4H-carborundum, complex of a H interstitial defect and a H interstitial defect, 4H structure, net charge 0, C3v-symmetric geometry
functional: PBEsol at r2SCAN's lattice
H–H bond length at the defect: 0.779 angstrom

2H-tungsten(IV) selenide (P63/mmc), complex of a H interstitial defect and a H interstitial defect, 2H polytype, at the measured lattice, charge 0, Ci but nearly C2h symmetry
functional: DFT-HSE06
H–H bond length at the defect: 0.750 angstrom

polar orthorhombic hafnium(IV) oxide (Pca21), complex of a H interstitial defect and a H interstitial defect, q = 0, point group C1
functional: RPBE at r2SCAN's lattice
H–H bond length at the defect: 0.749 angstrom